First-principles data

PBEsol gives the (11-20) surface plane of Ag1 Au1 Pt2 Sc4 [R-3m, #166] (4.7 Å thick film) a density of states within about 0.2 eV of the Fermi level of 0.940 states/eV per atom.
HSE06 gives the (11-20) surface of Hf4BiAsP2 [P-6m2] (7.5 Å film) a density of states within about 0.2 eV of the Fermi level of 0.410 states/eV per atom.
PBEsol predicts that a (100) film of SrMgAg5 (about 7 Å thick, with Cu for the outermost Ag) (remark: doubtful) has a density of states within about 0.2 eV of the Fermi level of 0.451 states/eV per atom.
AM05 gives the (101) surface plane of Cu4 Mo1 Pt5 [P4/mmm, #123] (5.4 Å thick film) a density of states within about 0.2 eV of the Fermi level of 0.842 states/eV per atom.
r2SCAN+rVV10 predicts that the (101) surface plane of La1 Ni4 Si2 [I4/mcm, #140] (7.7 Å thick film) has a density of states within about 0.2 eV of the Fermi level of 0.690 states/eV per atom.
GAM predicts that the (101) surface plane of Bi2 Nb4 Si1 [I4/mcm, #140] (11.1 Å thick film) has a density of states within about 0.2 eV of the Fermi level of 0.785 states/eV per atom.
WC gives the (110) surface plane of Rh1 Sc3 [Pnma, #62] (7.8 Å thick film) a density of states within about 0.2 eV of the Fermi level of 1.468 states/eV per atom.
SG4 gives the (010) surface plane of Pd1 V4 [Fmmm, #69] (8.5 Å thick film) a density of states within about 0.2 eV of the Fermi level of 1.186 states/eV per atom.